DFT results

Q: What does optB88-vdW//rev-vdW-DF2 give for cyclo[CH2CH2CH2CH2CH2CH2]* → cyclo[CH2CH2CH2CH2CH2CH]* + H* on Mo(111) (remark: not checked against measurements)?
A: The ΔE of reaction with adsorbates at infinite separation is -0.21 eV.